Calculated properties

When monoclinic Lu2HgSe2S2 (C2/m) is calculated with r2SCAN+rVV10, the calculated minimum vertical gap between the valence and conduction bands is 1.85 eV.

We ran r2SCAN meta-GGA on trigonal Ta3Au2C2 (P-3m1) and found that its volume is 14.2 Å³/atom.

We ran RPBE on rhombohedral MgSn2Te4 (R-3m) (remark: on (0001)) and found that its potential of zero charge (RPBE) is 0.11 V and its double-layer capacitance (RPBE) is 13.3 μF/cm².

When the (001) surface of BaSrTiO4 (P4/nmm) is calculated with r2SCAN meta-GGA, the surface energy per unit area is 0.41 J m-2.

We ran HSE06 hybrid DFT on tetragonal SrRuO4 (I4_1/a) and found that its calculated bandgap is 2.18 eV.

We ran r2SCAN+rVV10 on Chevrel-phase MgMo3Se4 (P-1) and found that its volume is 19.9 Å³/atom.

We ran r2SCAN meta-GGA on trigonal LiSiC (P-3m1) and found that its calculated density is 2.08 g/cm3, its energy relative to competing phases is 112 meV per atom, its cohesive energy (E_coh) is 4.76 eV atom⁻¹ and its density of states at the Fermi level is 0.02 per eV per atom.

When stannite CZTS is calculated with HSE06 hybrid DFT, the calculated bandgap is 1.26 eV.

When a Mg substitutional on Al in orthorhombic YAlS3 (Pnma) is calculated with r2SCAN, against HSE06's band edges, the donor level below the CBM is 3.03 eV, the acceptor transition level relative to the valence band maximum is 0.15 eV and the deepest defect transition level, from the nearer of the VBM and CBM is 0.15 eV.

We ran GGA-PBEsol on cubic LiBi3O5 (I23) and found that its calculated density is 8.95 g/cm3 and its energy relative to competing phases is 68 meV per atom.

When Zr2Ru5Ga2 (Cmcm) is calculated with r2SCAN meta-GGA (remark: the magnetic order is undecided), the total magnetic moment per atom is 0.06 μ_B/atom.

When Ni20Sn3B6 (Fm-3m) is calculated with r2SCAN meta-GGA, the modulus of rigidity (G) is 84 GPa and the Young's modulus is 224 GPa.

We ran HSE06 hybrid DFT on monoclinic Al16AsP15 (P2/m) and found that its calculated minimum vertical gap between the valence and conduction bands is 1.95 eV.

We ran DFT-LDA on hexagonal Ho3Er3Ta4B20 (P6/mmm) and found that its ΔEf is -0.82 eV atom⁻¹.

When orthorhombic zinc tantalate is calculated with r2SCANh, the calculated minimum vertical gap between the valence and conduction bands is 4.47 eV, the calculated density is 8.58 g/cm3 and the energy relative to competing phases is -19 meV per atom. In the lab, it shows a band gap of 4.36 eV.

We ran r2SCAN+U on triclinic MnW3O12 (P-1) and found that its ΔEf is -1.83 eV atom⁻¹.